Simulation summary

Formula	Space group	Case	Functional	Result
Ti2NbMg	P4/mmm	-	PBEsol	lowest optical phonon at the zone centre (negative if imaginary) 156.8 cm⁻¹
Mg2Pb2SnS5	R3m	[0001] axis strained uniaxially by +2.4%	r2SCAN	lowest optical phonon at the zone centre (negative if imaginary) 32.49 cm⁻¹
Ni4NbWAl6	C2/m	-	HSE06	lowest optical phonon at the zone centre (negative if imaginary) 62.36 cm⁻¹
CsSiS3	P-1	[100] axis strained uniaxially by +0.75%	PBEsol	lowest optical phonon at the zone centre (negative if imaginary) 50.91 cm⁻¹; mean electronic relative permittivity 4.774; long-wavelength refractive index (mean over directions) 2.185
Lu2Y2GaN5	R-3m	-	PBEsol	lowest optical phonon at the zone centre (negative if imaginary) 59.95 cm⁻¹
LaYCo	Immm	[100] axis strained uniaxially by +1.6%	PBEsol	lowest optical phonon at the zone centre (negative if imaginary) 55.32 cm⁻¹
Fe6AlGe	P4/mmm	-	HSE06	lowest optical phonon at the zone centre (negative if imaginary) 123.2 cm⁻¹
BeAg2GeSe4	I-4	-	PET-OMat-S (machine-learned potential)	lowest optical phonon at the zone centre (negative if imaginary) 29.77 cm⁻¹
RhIn2	Fm-3m	-	PET-MAD-S 1.6 (machine-learned potential)	lowest optical phonon at the zone centre (negative if imaginary) 143.7 cm⁻¹
Li2AuCu3	P4/mmm	-	r2SCAN	lowest optical phonon at the zone centre (negative if imaginary) 92.47 cm⁻¹
SrO	P6_3/mmc	fixed BaO cell	vdW-DF2	lowest optical phonon at the zone centre (negative if imaginary) -41.26 cm⁻¹
SrCa2O3	P-3m1	-	MACE-MPA-0+D3(BJ) (machine-learned potential)	lowest optical phonon at the zone centre (negative if imaginary) 121.1 cm⁻¹